According to AM05, Y4ZrAl5 in P4/mmm (remark: doubtful: it includes the strain energy of another functional's geometry) has an E_f of -0.39 eV/atom.

According to RPA@r²SCAN, Zr3TiF8 in R3m has an E_f of -2.91 eV/atom.

At the MACE-MPA-0 (machine-learned potential) level, SrCaAg2Zn2Si4 in C222 shows an E_f of -0.31 eV/atom.

At the PBEsol+D3(BJ) level, Hg5S4Te in R3m shows an E_f of -0.25 eV/atom.